With DFT-r2SCAN, we obtain for LaLu2TaO7 in Cmcm (+0.75% (001) biaxial strain) a median energy of optical transitions of 9.107 eV, a strain-induced change in total energy of 1.226 meV/atom and an average of the two in-plane principal stresses (tension taken as positive) of 2.340 GPa.

With DFT-r2SCAN, we obtain for ordered CaSn0.5Ge0.5O3 in I4/m a median energy of optical transitions of 9.456 eV.

Calculations on SiC in P3m1 with HSE06+BSE yield a median energy of optical transitions of 7.247 eV.

Calculations on cubic KCdF3 in Pm-3m (same cell size and shape as RbCdF3) with G0W0+BSE yield a median energy of optical transitions of 13.19 eV.